First-principles data

At the r2SCAN meta-GGA level, the Σ7 (321)[-111] symmetric tilt grain boundary in bcc W (pulled along its normal at 0 K with the lateral lattice held, 60-site bicrystal 5.5 Å across at its narrowest with boundaries 13 Å apart, 450 eV cutoff, strain counted from the clean bicrystal's length, tension positive) (remark: not fully relaxed) shows a tensile stress at 12% strain of 18.4 GPa.

According to RPBE, bcc Mo Σ9(114)[1-10] STGB (interstitial H at the boundary) (one H per 0.21 nm² of grain boundary, 0 K tensile test along the boundary normal without Poisson contraction, 36-site bicrystal, smallest width 4.5 Å, boundary separation 14 Å, strain referenced to the pristine bicrystal length, tensile positive) (remark: not fully relaxed) has a tensile stress at 15% strain of 15.0 GPa.

According to DFT (PBEsol), the Σ5 (310)[001] symmetric tilt grain boundary in fcc Cu (pulled along its normal at 0 K with the lateral lattice held, 40-site bicrystal 3.6 Å across at its narrowest with boundaries 12 Å apart, 450 eV cutoff, strain counted from the clean bicrystal's length, tension positive) has a tensile stress at 16.5% strain of 18.6 GPa.

At the RPBE level, Bi substituting for Al at the Σ7 (321)[-111] symmetric tilt grain boundary in fcc Al (one Bi per 0.30 nm² of grain boundary, 0 K tensile test along the boundary normal without Poisson contraction, 52-site bicrystal, smallest width 4.9 Å, boundary separation 14 Å, strain referenced to the pristine bicrystal length, tensile positive) shows a tensile stress at 0% strain of -2.3 GPa, a tensile stress at 3% strain of 0.3 GPa, a tensile stress at 6% strain of 2.0 GPa and a tensile stress at 9% strain of 3.6 GPa.